DFT results

Pt9Nd8Sb7 (space group F-43m, #216)
functional: r²SCAN
crystal density: 10.31 g/cm^3
decomposition energy (negative if stable): 72 meV atom⁻¹
total density of states (TDOS) at EF: 0.23 per eV per atom

Be3Ni5 (space group P4/mmm, #123)
functional: r²SCAN
B0: 207 GPa

PdAgLiI6 (space group R-3, #148)
functional: r2SCAN+rVV10
calculated energy band gap: 0.39 eV

MoHfP (space group P-62m, #189), no spin
functional: r²SCAN
crystal density: 10.83 g/cm^3
cohesive energy: 6.16 eV atom⁻¹
total density of states (TDOS) at EF: 0.335 per eV per atom